Simulation summary

At the DFT (r2SCAN) level, Hf2Ta2Al3 (space group P6/mmm) shows a states at the Fermi level per eV per atom of its element (Hf 5d) of 0.65, a states at the Fermi level per eV per atom of its element (Ta 5d) of 0.63 and a states at the Fermi level per eV per atom of its element (Al 3p) of 0.12.
At the DFT (r2SCAN) level, La2Pd3ZnGe4 (space group P-4m2) shows a states at the Fermi level per eV per atom of its element (La 5d) of 0.47, a states at the Fermi level per eV per atom of its element (La 4f) of 0.092, a states at the Fermi level per eV per atom of its element (Pd 4d) of 0.22, a states at the Fermi level per eV per atom of its element (Zn 3d) of 0.011, a states at the Fermi level per eV per atom of its element (Ge 4s) of 0.048 and a states at the Fermi level per eV per atom of its element (Ge 4p) of 0.35.
At the DFT (r2SCAN) level, LaPtAl4Ge2 (space group R-3m) shows a states at the Fermi level per eV per atom of its element (La 5d) of 0.26, a states at the Fermi level per eV per atom of its element (La 4f) of 0.049, a states at the Fermi level per eV per atom of its element (Pt 5d) of 0.084, a states at the Fermi level per eV per atom of its element (Al 3p) of 0.14, a states at the Fermi level per eV per atom of its element (Ge 4s) of 0.006 and a states at the Fermi level per eV per atom of its element (Ge 4p) of 0.15.
At the DFT (r2SCAN) level, CaRhPtSi2 (space group I-4m2) shows a states at the Fermi level per eV per atom of its element (Ca 3d) of 0.30, a states at the Fermi level per eV per atom of its element (Rh 4d) of 0.68, a states at the Fermi level per eV per atom of its element (Pt 5d) of 0.39 and a states at the Fermi level per eV per atom of its element (Si 3p) of 0.36.
According to DFT (r2SCAN), Y2PtCu3Ga4 (space group P-4m2) has a states at the Fermi level per eV per atom of its element (Y 4d) of 0.82, a states at the Fermi level per eV per atom of its element (Pt 5d) of 0.41, a states at the Fermi level per eV per atom of its element (Cu 3d) of 0.13, a states at the Fermi level per eV per atom of its element (Ga 4s) of 0.040 and a states at the Fermi level per eV per atom of its element (Ga 4p) of 0.41.
At the DFT (r2SCAN) level, PdPt5As (space group P4/mmm) shows a states at the Fermi level per eV per atom of its element (Pd 4d) of 0.63, a states at the Fermi level per eV per atom of its element (Pt 5d) of 0.76, a states at the Fermi level per eV per atom of its element (As 4s) of 0.11 and a states at the Fermi level per eV per atom of its element (As 4p) of 0.20.
At the DFT (r2SCAN) level, Mn2TeSe2 (space group Immm) shows a states at the Fermi level per eV per atom of its element (Mn 3d) of 0.14, a states at the Fermi level per eV per atom of its element (Te 5s) of 0.008, a states at the Fermi level per eV per atom of its element (Te 5p) of 0.71 and a states at the Fermi level per eV per atom of its element (Se 4p) of 0.43.
At the DFT (r2SCAN) level, CeNiGe2 (space group Cmcm) shows a states at the Fermi level per eV per atom of its element (Ce 5d) of 0.51, a states at the Fermi level per eV per atom of its element (Ce 4f) of 1.26, a states at the Fermi level per eV per atom of its element (Ni 3d) of 0.47, a states at the Fermi level per eV per atom of its element (Ge 4s) of 0.035 and a states at the Fermi level per eV per atom of its element (Ge 4p) of 0.23.